Computed values

Crystal; Symmetry; System; Functional; Result
Al2Cu8AgPt; No. 1; substitutional In on the Ag site (InAg), substituted fraction x = 1/4; HSEsol; electronic density of states near the Fermi level (within about 0.4 eV) 0.235 states/eV per atom
RbScF2Cl2; P4/mmm; -; GGA-PBEsol; compression modulus 45 GPa